formula, space group, system, functional, remark, result
Hf2S3Se, P3m1, "neutral Se vacancy, 24-atom cell", PBE+D3(BJ), "doubtful: the moment doesn't fit the electron count, so bands are partly filled on this k-mesh", net spin moment of the cell 0.676 μB; largest spin moment on one atom 0.096 μB
TiSnO₄, "Cmmm, orthorhombic", "vanadium substituting for Ti, substituted fraction x = 1/4", PBEsol, -, net spin moment of the cell 1 μB; largest spin moment on one atom 0.872 μB
Bi₂Al₄O₉, "Pbam, orthorhombic", "N substituting for O (site 4 of 4), substituted fraction x = 1/18", PBEsol, -, net spin moment of the cell 1 μB; largest spin moment on one atom 0.542 μB
Si₆Ge₅Sn, "P3m1, trigonal", "neutral missing Si atom (site 2 of 6), simulation box of 36 atoms", PBE, doubtful, net spin moment of the cell 0.221 μB; largest spin moment on one atom 0.020 μB
InAlN2, P3m1, "neutral Al vacancy, 36-atom cell", PBEsol, "doubtful: the moment doesn't fit the electron count, so bands are partly filled on this k-mesh", net spin moment of the cell 2.821 μB; largest spin moment on one atom 0.408 μB
M'-YTaO₄, "P2/c, monoclinic", "neutral Y antisite on the Ta site, simulation box of 24 atoms", r2SCAN, -, net spin moment of the cell 2 μB; largest spin moment on one atom 0.527 μB
Al₃PAs₂, "P3m1, trigonal", "Te substituting for P, +1.2% biaxial strain in the (0001) plane (cubic {111}), 1 in 4 substituted", PBE+D3, doubtful, net spin moment of the cell 0.091 μB; largest spin moment on one atom 0.012 μB
ordered ScZnIn₀.₅Ga₀.₅O₄, "Cm, monoclinic", "neutral missing Sc atom (site 2 of 2), simulation box of 28 atoms", PBEsol, -, net spin moment of the cell 2.992 μB; largest spin moment on one atom 0.316 μB
NaBaBi, "P31m, trigonal", "neutral missing Bi atom (next to 6 Ba and 3 Na), simulation box of 27 atoms", HSEsol, doubtful, net spin moment of the cell 1 μB
In₂CS, "P3m1, trigonal", "neutral missing In atom (4-fold site), simulation box of 36 atoms", r2SCAN, "doubtful: the moment doesn't fit the electron count, so bands are partly filled on this k-mesh", net spin moment of the cell 1.222 μB; largest spin moment on one atom 0.662 μB
MgPbC₂N₄, "C2/m, monoclinic", "neutral missing C atom, simulation box of 32 atoms", HSE06, doubtful, net spin moment of the cell 0.500 μB; largest spin moment on one atom 0.103 μB
alpha-quartz GeO2, P3221, "N substituting for O, 5.56% N", PBE, -, net spin moment of the cell 1 μB; largest spin moment on one atom 0.884 μB
YBi2O4Cl, P4/mmm, "Cd substituting for Bi, 25% Cd", PBEsol, doubtful, net spin moment of the cell 0.423 μB; largest spin moment on one atom 0.071 μB
cubic double perovskite Ba₂NaOsO₆, -, "neutral missing Ba atom, simulation box of 30 atoms", PBE, -, net spin moment of the cell 0.000 μB; largest spin moment on one atom 0.000 μB
ScCu₂InO₄, "P3̄m1, trigonal", "N substituting for O (site 1 of 2), substituted fraction x = 1/16", r2SCAN, -, net spin moment of the cell 0.999 μB; largest spin moment on one atom 0.192 μB
chalcopyrite LiGaTe₂, "I4̄2d, tetragonal", "Ge substituting for Ga, substituted fraction x = 1/10", PBEsol, -, net spin moment of the cell 1 μB; largest spin moment on one atom 0.106 μB
ordered Sn₀.₅Si₀.₅O₂, "Cmmm, orthorhombic", "neutral missing Sn atom, simulation box of 24 atoms", LDA, "doubtful: the moment doesn't fit the electron count, so bands are partly filled on this k-mesh", net spin moment of the cell 0.954 μB; largest spin moment on one atom 0.134 μB
SnMoS₄, "P6̄m2, hexagonal", "Bi substituting for Sn, (0001)-oriented, in-plane biaxial strain of -2%, 1 of 4 sites doped", vdW-DF-cx, doubtful, net spin moment of the cell 0.392 μB; largest spin moment on one atom 0.054 μB
BiSbSeTe2, -, "Sn substituting for Bi in a sheet, 1 in 4", PBE, "doubtful: the moment doesn't fit the electron count, so bands are partly filled on this k-mesh", net spin moment of the cell 0.774 μB; largest spin moment on one atom 0.105 μB
La₂PbSnO₆, "R3̄, rhombohedral", "neutral missing La atom, simulation box of 30 atoms", SCAN, doubtful, net spin moment of the cell 0.124 μB; largest spin moment on one atom 0.024 μB
beta-Si₃N₄, -, "neutral missing N atom (site 2 of 2), simulation box of 28 atoms", PBE, doubtful, net spin moment of the cell 0.440 μB; largest spin moment on one atom 0.062 μB
WMoSe2Te2, P-6m2, "neutral W vacancy, 24-atom cell", PBE, doubtful, net spin moment of the cell 0.456 μB; largest spin moment on one atom 0.136 μB
Ba₂ZrPbO₆, "I4/m, tetragonal", "N substituting for O (4-fold site), x_N = 8.33%", vdW-DF-C09, -, net spin moment of the cell 1 μB; largest spin moment on one atom 0.708 μB
Ga₃Nb₃N₈, "P6̄, hexagonal", "Cd substituting for Ga, substituted fraction x = 1/6", PBE, doubtful, net spin moment of the cell 0.000 μB; largest spin moment on one atom 0.000 μB
InGaS2, P-3m1, "Zn substituting for Ga, under +0.75% of biaxial strain in the (0001) plane, 12.5% Zn", PBE+D3(BJ), "doubtful: the moment doesn't fit the electron count, so bands are partly filled on this k-mesh", net spin moment of the cell 0.557 μB; largest spin moment on one atom 0.043 μB
MoSSe, P-6m2, "neutral Mo-on-S antisite, under +2% of biaxial strain in the (0001) plane, 24-atom cell", LDA, -, net spin moment of the cell 2 μB; largest spin moment on one atom 1.795 μB
scheelite-type LuVO₄, -, "neutral interstitial H atom, simulation box of 24 atoms", rSCAN, -, net spin moment of the cell 1 μB; largest spin moment on one atom 0.936 μB
K2CdSiSe4, I-4, "Li substituting for Cd, 1 in 4", PBE, -, net spin moment of the cell 1 μB; largest spin moment on one atom 0.056 μB
rutile VO2, P42/mnm, "F substituting for O, 25% F", HSE06+D3(BJ)-ATM, -, net spin moment of the cell 3 μB; largest spin moment on one atom 1.408 μB
AlBN₂, "Cm, monoclinic", "neutral B self-interstitial, simulation box of 32 atoms", PBE, -, net spin moment of the cell 1 μB; largest spin moment on one atom 0.216 μB
ZrS2, -, "Bi substituting for S in a sheet, 1 in 24", PBEsol, "doubtful: the run may have ended in a false, metastable or unconverged electronic or spin state", net spin moment of the cell 0.000 μB; largest spin moment on one atom 0.000 μB
ordered Mg₀.₅Zn₀.₅O, "P3m1, trigonal", "Ag substituting for Mg (site 2 of 2), substituted fraction x = 1/8", PBE, -, net spin moment of the cell 1 μB; largest spin moment on one atom 0.317 μB